Calculated properties

1. hydrolysis of the Si–N linkage of the SiF2-NH moiety in a ring-shaped silicon nitride model cluster, SiF2NH(SiH2NH)2, in water with H3O⁺ acting as the acid, 3 extra explicit H2O, [etchant] = 1 M, associative pathway: ωB97M-V/SMD//B3LYP-D4 (remark: this method missed its lab check) relative electronic energy of the pre-reactive complex (separated reactants set to zero) -29.2 kJ/mol, electronic energy change from the separated reactants to the first transition state (forming the Si-O bond) -16.8 kJ/mol, electronic energy of adduct IM1 with respect to the separated reactants -32.8 kJ/mol, electronic energy ΔE of the second TS (transfer of H) measured from the separated reactants -28.9 kJ/mol, electronic energy of the second reaction intermediate (adduct) measured from the reactants at infinite separation -45.9 kJ/mol, electronic energy of TS3 (2 H transfers) relative to the separated reactants -18.6 kJ/mol
2. electron-impact cracking of SbH2(SH) gas to SbH(SH)⁺ + H + 2e⁻: ωB97M-V//ωB97X-D3(BJ) (remark: not checked against measurements) thermochemical reaction threshold ΔE(0 K) 10.45 eV
3. NEt3 adsorbed on bare Mo(110), adsorbed as the whole molecule, 0.89 per square nanometre: r²SCAN+rVV10 closest bonding distance of adsorbate N to surface Mo 2.50 angstrom, largest Δr(C–N) upon adsorption 0.034 angstrom, largest Δr(C–H) upon adsorption 0.019 angstrom
4. sinoite (disilicon dinitride oxide), vacant silicon site, charge -4, atom: Si with 2 N at 1.59 to 1.77 Å and 2 O at 1.69 to 1.71 Å, part of the defect: PBEsol ΔSCF on r²SCAN geometries (remark: such values missed their lab check; the frozen core may make Si's shifts 10 to 20% too large) Si 2p binding energy shift with respect to the pristine bulk -3.33 eV
5. reaction 12 Al3Ti(s) + Al(CH3CH(CH2)CH3)3(g) → 12 TiC(s) + 37 Al(s) + 27/2 H2(g): rev-vdW-DF2 (remark: this method missed its lab check, putting depositions too far uphill) ΔEel for the reaction 0.99 eV, ΔG_rxn (200 °C, each gas at 1 bar) -9.72 eV, ΔG_rxn (300 °C, each gas at 1 bar) -11.30 eV, ΔG_rxn (400 °C, each gas at 1 bar) -12.90 eV
6. AlN(0001) with 3/4 ML NH2 and 1/4 ML NH3 on the top-layer Al atoms, (cyclopentadienyl)tris(dimethylamido)hafnium adsorbed, A = 1.00 nm², P = 10 Pa: transition-state theory on optB88-vdW//r²SCAN+rVV10 (remark: not checked against measurements; the polar slab has an unscreened field) lg θeq for molecular adsorption at 250 °C, with no reactions considered -6.5
7. CH3CH2C(O)CHCHCHCH/Ni(111): RPBE//rev-vdW-DF2 (remark: the same calculation in rev-vdW-DF2 missed its lab check) E_form (ref. CH4(g), H2O(g), H2(g)) 9.02 eV
8. a-InGaZnO4 cooled at a rate of 3 × 10¹² K/s, O atom (of those within 4 Å) whose 1s level changes most at interstitial H (charge -1): r²SCAN ΔSCF (remark: not checked against measurements; a learned potential made the glass; without the cell's charged background, about 0.2 eV higher per unit of positive charge; most sites include a lasting rearrangement of the glass; most sites probably have a lower form) mean shift in O 1s core-electron binding energy (ΔCEBE) across 28 sites, measured from the oxygen average in the defect-free film -0.31 eV, XPS binding-energy shift of O 1s from the oxygen average in the defect-free film (lowest value among 28 sites) -1.11 eV, O 1s core-level binding energy shift relative to the O average in the defect-free film (maximum over 28 sites) 0.75 eV, O 1s XPS binding energy shift from the oxygen average of the defect-free film, mean of the 3 sites coordinated to 2 Ga and 1 Zn -0.15 eV, O 1s ⟨ΔEb⟩ over the 5 sites with bonds to 2 In, 1 Ga and 1 Zn (zero at the mean O binding energy of the film without defects) -0.11 eV, O 1s XPS binding energy shift from the oxygen average of the defect-free film, mean of the 4 sites coordinated to 1 In and 2 Ga -0.22 eV
9. Hf(NEtMe)4 adsorbed on Ru(0001), with a quarter layer of O in hcp hollows (2×2), adsorbed as the whole molecule, 0.57 per square nanometre: r²SCAN+rVV10 net Bader charge of the adsorbate 0.46 e, ΔΦ -1.57 eV
10. Al(CH3)3 adsorbed on Al-terminated θ-CuAl2(001) precovered with 2.2 dmap per nm², 1.83 nm² cell, dmap: 1-dimethylamino-2-propoxide: RPBE//rev-vdW-DF2 (remark: the same calculation in rev-vdW-DF2 missed its lab check on clean surfaces; the surface itself rearranges; the clean surface's cell may differ in width; it binds differently on the clean surface) coverage-induced change in adsorption energy from the clean surface (positive if weaker) 0.00 eV
11. CF2 adsorbate on a fluorinated m-ZrO2(-111) slab, 18.0 F atoms/nm², adsorbed as the whole molecule, 0.75 per square nanometre: r²SCAN+rVV10 (remark: the surface is metastable, as it has a lower form) deformation energy of the substrate 0.29 eV, adsorbate deformation energy 0.06 eV, interaction energy of adsorbate and substrate frozen in their adsorbed geometries -1.33 eV, E_ads,nl (nonlocal dispersion part of the adsorption energy) -0.23 eV, change in zero-point energy upon adsorption 0.09 eV, top harmonic vibrational wavenumber of the adsorbate 1322 cm⁻¹
12. the sublimation Al2(C5H10N)2H4(s) → Al2(C5H10N)2H4(g) (C5H10N has SMILES C1CC[N-]CC1), molecular crystal, space group P21/c, 2 formula units per primitive cell: PBE0-D4//rev-vdW-DF2 (remark: the same calculation in rev-vdW-DF2 missed its lab check on differences between like compounds) sublimation energy excluding zero-point and thermal contributions 96.4 kJ/mol, solid-to-gas enthalpy change at 298 K 91.8 kJ/mol, D4 vdW part of the vibrationless sublimation energy 96.1 kJ/mol
13. bcc elemental tantalum, diffusion of the Al_Ta-Va_Ta complex, path: the lowest for long-range travel: PBEsol (remark: a rival form or path lies close; this method missed its lab check) ΔVm (> 0 if the migration barrier rises under compression) 0.4 Å³, minimum ∂Em/∂ε_biax over orientations, (110) plane, tensile strain positive -53 meV/%, biaxial strain sensitivity of the activation energy for migration, (110) plane, tension positive, signed maximum over orientations 37 meV/%, (∂Em/∂ε)_min over orientations, uniaxial stress along [100], tension positive -6 meV/%, maximum strain derivative of the migration barrier over orientations, uniaxial stress along [100] (tensile strain positive) 1 meV/%
14. t-phase HfO2 (space group P42/nmc), lattice-matched to the polar phase's (011) plane under -1% biaxial strain, in its own preferred orientation by energy: r²SCAN+rVV10 (remark: this method missed its lab check; the tetragonal cell is distorted, and is tetragonal only on average) energy relative to the polar o-phase (Pca2_1) film 63.5 meV per formula unit
15. product complex of the gas-phase silylation Cu(Me-amd) + Si2H6 → Cu(SiH3) + SiH3N(C(CH3)(NCH3))(CH3), singlet; Me-amd: N,N'-dimethylacetamidinate: ωB97X-D3(BJ) separation of the silicon and nitrogen atoms between which the reaction forms a bond 1.77 angstrom, Mayer bond index of the Si-N bond that the reaction creates 0.97
16. single Pd atom on freestanding pristine monolayer 1T-PtSe2: HSE06+rVV10 on r²SCAN+rVV10 geometries (remark: the same calculation in r2SCAN+rVV10 missed its lab check; may not be converged) saddle-point energy for permeation relative to the free atom 0.40 eV